DFT results

According to r2SCAN+U (on a learned potential's structures, which DFT didn't relax again where its forces were small, with any size correction from that potential's own relaxations), Al₃VO₆ (C2/c, monoclinic) has an Em (H_i, lowest-barrier path) of 1.33 eV. According to HSE06+D3, MgHg(SH)SCl (P2₁/m, monoclinic) has a theoretical direct gap Eg^dir of 2.48 eV, a theoretical Eg^SOC of 2.49 eV, a mass density of 4.45 g/cm3 and a ΔE vs. competing phases of 67 meV/atom. At the HSE06+D3 level, Rb₂WS₄ (P2₁/m, monoclinic) shows an E_form of -1.04 eV atom⁻¹. At the HSEsol level, wurtzite AlN shows a theoretical direct gap Eg^dir of 5.67 eV, a mass density of 3.32 g/cm3 and a ΔE vs. competing phases of -1595 meV/atom. As measured, AlN (P63mc) has a band gap of 6.2 eV (2H, direct) and a density of 3230 kg/m³ (wurtzite, 300 K).